First-principles data

α-cristobalite SiO2(101) with 4.9 single silanols per nm², band of the O-C stretch of CH3 bonded to O (one mode per cell) at the reacting site after the step O-HfCl3* + MeOH → O-HfCl2(OMe)* + HCl (earlier: HfCl4 binds at O-H and loses Cl as HCl), 1.6 nm² cell
functional: DFT-PBEsol
remark: the product may have lower forms
average length of the stretching bonds: 1.417 Å

theta-aluminium oxide, nearest-neighbor Hf$_\text{Al}$–V$_\text{Al}$ pair, charge -1, spin 1/2, on the Al site with 4 O at a mean 1.77 Å and the Al site with 6 O at a mean 1.93 Å, about Cs symmetry, nucleus: Al with 6 O at 1.84 to 1.97 Å, part of the defect, 3.48 Å from the atom with the most spin
functional: DFT-HSE06
²⁷Al nuclear quadrupole coupling constant (NQCC): 3.84 MHz
asymmetry of the EFG tensor: 0.69
site spin magnetisation (Voronoi-cell integration): 0.000 electrons

low-density a-InGaZnO$_4$ (ρ = 5.53 g/cm³), O atom (neighbours Ga at 1.84 Å (which has 4 O), Zn at 1.89 Å (4 O), Zn at 1.95 Å (4 O)), defect-free, quenched sample 8, 1 eV broadening, energy scale calibrated to ZnO's measured peak
functional: LAK with a full core hole on r2SCAN geometries
remark: such values missed their lab check; a learned potential made the glass
O K-edge XANES onset energy at σ = 0.25 Mb: 532.09 eV
normalized first moment of the O K-edge XAS spectrum over 528–548 eV: 538.37 eV
position of the 1st of 2 absorption peaks at the O K edge: 535.5 eV
photon energy of O K-edge absorption peak 2 of 2: 543.5 eV

amorphous In-Ga-Zn-O (In:Ga:Zn = 2:3:1), Ga atom (bonded to 4 O; 3.15 Å from the defect) at an O vacancy with one H 4.2 Å away (charge -1; as H on metal; the missing O was bonded to 2 In and 2 Ga; the metals nearest to the vacant site are In at 1.6 Å, Zn at 1.8 Å, Ga at 1.9 Å, Ga at 3.1 Å and Ga at 3.6 Å)
functional: DFT-r2SCAN
remark: such values missed their lab check; a learned potential made the glass; it may ionize in a larger cell; metals trap two of the electrons, and in HSE06 such forms are almost never as stable as charge +1
⁷¹Ga quadrupolar coupling constant C_Q: -22.3 MHz
asymmetry η$_Q$ of the quadrupole coupling tensor: 0.43

an extra Cr atom in amorphous Si3N4, charge 0, mean over cells
functional: DFT-r2SCAN
remark: a learned potential made the glass; the guest binds to a flaw of the glass in some cells
Bader charge of Cr at the start of migration: 1.31 e
N↑ − N↓ in the initial state of migration: 4 μB
d$_{min}$(Cr–X), X = any atom, migration initial state: 1.99 Å
glass strain energy at the initial minimum of the migration path: 4.49 eV

diamond-cubic Ge [Fd-3m], As on Ge's site next to interstitial O, at the measured lattice, charge +1, C1 symmetry
functional: RPBE
O–Ge separation averaged over 2 neighbours of the defect's oxygen atom (64-site supercell, single-k-point sampling): 1.798 Å

wurtzite GaN co-doped with Ca (16.7% of cation sites) and Zr (16.7% of cation sites), (0001) film at 0% biaxial strain, one quasi-random Ga32Ca8Zr8N48 cell
functional: DFT-r2SCAN
remark: the same calculation in r2SCAN+rVV10 missed its lab check
ε$_∞$,⊥: 5.93
ε$_{zz}$^∞ (z ∥ c): 6.03

beta-silicon nitride, nearest-neighbor Si$_\text{N}$–Ti$_\text{Si}$ pair, charge +3, spin 1, on the N site with 3 Si at a mean 1.74 Å, about Cs symmetry, nucleus: Ti with 6 N at 2.47 to 2.61 Å and 3 Si at 2.71 to 2.80 Å, part of the defect and with the most spin
functional: DD-PBE0 on HSE06 geometries
remark: transition-metal guests' couplings missed their lab check; much of the isotropic part may be the PAW potential's error; the orbital term is left out, and may be large
A$_{iso}$(⁴⁷Ti): 25.8 MHz